Computed values

Compound  Space group  Functional  Remark  Energy of mixing from Ni6Cu5Al and Ni6Co5Al in the Immm structure [meV/atom]
Ni6Co3Cu2Al  Immm, No. 71  DFT (r2SCAN)  doubtful: it includes the strain energy of another functional's geometry  39.40